First-principles data

beta-ZrSi (Cmcm, No. 63) (r2SCAN-relaxed structure, c < a < b) was studied in HSE06 + Boltzmann transport with a constant relaxation time (remark: the same calculation in r2SCAN missed its lab check on Hall coefficients for a constant mean free path; a component's sign depends on the scattering that is assumed), where its normal Hall coefficient at 295 K (low field along a, negative for n-type conduction) equals -11.5 ×10⁻¹⁰ m³/C, its weak-field ordinary Hall coefficient at 295 K with the magnetic field along the b axis equals -2.01 ×10⁻¹⁰ m³/C, its low-field ordinary R_H (295 K, H ∥ c) equals -22.0 ×10⁻¹⁰ m³/C and its ordinary ⟨R_H⟩ (295 K, B → 0, orientation average) equals -11.8 ×10⁻¹⁰ m³/C.
Within r2SCAN+rVV10 on rescaled r2SCAN geometries, H bound to the Sc vacancy in ScAl (Pm-3m, No. 221) (remark: not checked against measurements) is found to have a log₁₀(N_vac/N_host) for a trapped H fraction of 0.5 at T = 100 °C of -2.0, a log₁₀(N_vac/N_host) for a trapped H fraction of 0.5 at T = 400 °C of -1.5 and a log₁₀(N_vac/N_host) for a trapped H fraction of 0.5 at T = 800 °C of -1.2.
Within r2SCAN ΔSCF on r2SCAN+rVV10 geometries, a Cl atom (bonded to Si of the surface) of reacted BCl3 (split into BCl2 (on O) and Cl (on Si)) on dehydrated a-SiO₂ (strained, exposed Si sites, 1.4 free OH nm⁻²) (coverage = 0.69/nm2) (remark: not checked against measurements; one small patch, and a learned potential made the glass; the surface is metastable, as it has a lower form; other products may be lower) is found to have a Cl 2p3/2 core-level shift with respect to B-bound Cl in gaseous BCl₃ of -0.85 eV, a Cl 2p3/2 CLS in the initial-state approximation, relative to Cl bonded to B in isolated BCl₃ molecules of -0.11 eV and a final-state component ΔE_final of the Cl 2p3/2 shift from Cl bonded to B in BCl₃ gas of -0.74 eV.
Within DD-r2SCAN, arsenic at the silicon position in β-Si₃N₄ (total spin moment of 0 μB in the -1 charge state and 1 μB in the -2 charge state) (remark: it has rearranged away from the named sites; one charge is never the lowest (negative U); the carrier changes its orbital on the way; from an extrapolated curve; such barriers missed their lab check, and real ones can be far lower) is found to have an E_b,n (classical, CC diagram, q = -1 before capture) of 0.01 eV.
GeH₄ on mono-H-terminated Si(100)-(2×1), both dimer atoms carrying one H each (intact molecule, surface coverage 0.85 nm^-2) was studied in r2SCAN+rVV10, where its distortion energy of the surface on adsorption equals 0.00 eV, its adsorbate strain energy (distortion/interaction analysis) equals 0.00 eV, its interaction term of the adsorption energy, with adsorbate and surface in their deformed geometries equals -0.19 eV, its nonlocal dispersion contribution to the adsorption energy equals -0.15 eV, its ΔE_ZPE on adsorption equals 0.03 eV and its highest adsorbate harmonic frequency equals 2169 cm^-1.
the reactant complex of the gas-phase reaction H2O + Si(OH)3(Si(OH)3) → SiH(OH)3 + Si(OH)4 (singlet; second reactant: a molecular model of an oxygen vacancy, which is an Si-Si bond; surface modeled: silica) was studied in PBE0-D3(BJ)//ωB97X-D3(BJ) (remark: not checked against measurements), where its H(298 K) − ΣH(free reactants, 298 K) equals -41.7 kJ/mol.
Within rev-vdW-DF2//r2SCAN+rVV10, bis(cyclopentadienyl)dihydridomolybdenum adsorbed on a full inhibitor layer of butanethiol (bound by BuSH → C4H9S* + ½ H2; 5.6 per nm²), less one molecule per cell, on bare TiN(100) (1.78 nm² cell) (remark: not checked against measurements; the reference layer relaxed to a lower form) is found to have an adsorption energy for molecular (undissociated) adsorption, negative if favourable of -0.45 eV.
a ligand-exchange intermediate for AlF₃(g) + AlCl₃(g) → AlClF₂(g) + AlCl₂F(g) (singlet spin state, old bonds retained alongside the new) was studied in ωB97X-D3(BJ), where its Al-F internuclear distance for the bond formed in going from reactants to products equals 1.80 Å and its Mayer bond order of the Al–F bond formed in the reaction equals 0.62.